Crystal, Symmetry, System, Functional, Remark, Result
Y2OS2, Ibam, -, PBEsol, doubtful, static dielectric constant 17.9
monoclinic Mn3FeB4, Pm, -, PET-OMat-S (machine-learned potential), -, E_f -0.49 eV atom⁻¹
orthorhombic NbMo2Si6, C222, -, r2SCAN, -, lattice parameter along the a axis 4.683 Å; lattice parameter b 8.054 Å; unit-cell edge length c 6.536 Å; density ρ 6.107 g/cm3; mean NN distance 2.544 Å
orthorhombic YSc2InN4, Cmmm, +0.5% biaxial strain in the (001) plane, PBEsol on HSE06 bands + SOC, -, "directionally averaged electron mobility at room temperature 213.7 cm²/Vs; mean μ_e in the strained plane at room temperature 175.4 cm²/Vs; cross-plane electron mobility (normal to the strained plane, 300 K) 290.4 cm²/Vs"
YLaSi2, Amm2, -, HSE06, -, atomic volume 23.7 A^3/atom
trigonal Mg3Zn3Se5Te, P3m1, -, vdW-DF3-opt1, -, E_f -0.91 eV atom⁻¹
MgZnSn2As4, I-4, +1% biaxial strain in the (100) plane, PBEsol, doubtful: the gap is so narrow that the bands may be crossed or inverted, calculated minimum direct band gap 0.070 eV
tetragonal NbMoN, P4/nmm, "+2% biaxial strain in the (001) plane, other dimensions held", LDA, -, DOS near E_F (about ±0.2 eV) 0.339 states/eV per atom; E_strained − E_unstrained 22.99 meV/atom; average in-plane stress (tensile positive) 14.52 GPa
BaAuCu, P-6m2, -, vdW-DF2, without LO-TO splitting, highest Γ-point phonon frequency 111 cm-1
rhombohedral ordered Si0.5Ge0.125Sn0.375, R3m, -2% biaxial strain in the (0001) plane, PBEsol, -, DOS near E_F (about ±0.2 eV) 0.234 states/eV per atom; E_strained − E_unstrained 7.727 meV/atom; average in-plane stress (tensile positive) -2.251 GPa
orthorhombic Y2RhAgAl4, Amm2, -, r2SCAN, -, E_f -0.67 eV atom⁻¹
monoclinic LiCuGa2Se3S, Cm, -, r2SCAN, -, calculated electronic band gap 1.01 eV
trigonal WTaS3Se, P3m1, -, HSE06, doubtful: it includes the strain energy of another functional's geometry, E_f -0.76 eV atom⁻¹
trigonal Ba3Mg2, P-3m1, -, AM05, -, DOS near E_F (about ±0.2 eV) 1.344 states/eV per atom
orthorhombic V2Mn3Al, Cmmm, +0.8% uniaxial strain along [100], r2SCAN, doubtful, DOS near E_F (about ±0.2 eV) 0.335 states/eV per atom; spin polarization near E_F 54.26 %; largest on-site spin moment 3.163 μ_B; E_strained − E_unstrained 0.582 meV/atom; stress along the uniaxial loading direction (positive for tension) 1.742 GPa
MgZnSe2, P-4m2, -, HSE06, -, calculated electronic band gap 2.92 eV